First-principles data

amorphous In-Ga-Zn oxide (In:Ga:Zn = 2:1:3), O atom (bonded to 4 Zn; to 1 In and 3 Zn without the defect; 3.98 Å from the defect) at an O vacancy holding one H (charge +1; as H on metal; the missing O was bonded to 1 In and 2 Zn; nearest metals Zn at 2.0 Å, Zn at 2.2 Å, In at 2.5 Å, Zn at 3.0 Å and In at 3.1 Å) by r2SCAN (remark: not checked against measurements; a learned potential made the glass; without the cell's charged background, about 0.2 eV higher per unit of positive charge; with the core hole its sign may differ) → O 1s binding energy shift in the initial-state approximation, relative to the O mean in the pristine film -0.37 eV, defect-induced initial-state shift in the O 1s binding energy of the same atom 0.36 eV
amorphous InGaZnO4 of low density (5.24 g/cm³), O atom (bonded to 1 Ga and 2 Zn; 3.67 Å from the defect) at interstitial H (charge -1; as H on metal; nearest metals In at 1.7 Å, Ga at 2.7 Å, Zn at 3.0 Å, Zn at 3.3 Å and Ga at 3.5 Å) by r2SCAN (remark: not checked against measurements; a learned potential made the glass; usually not the lowest form at this charge; without the cell's charged background, about 0.2 eV higher per unit of positive charge; with the core hole its sign may differ) → O 1s binding energy shift in the initial-state approximation, relative to the O mean in the pristine film -0.78 eV, defect-induced initial-state shift in the O 1s binding energy of the same atom 0.16 eV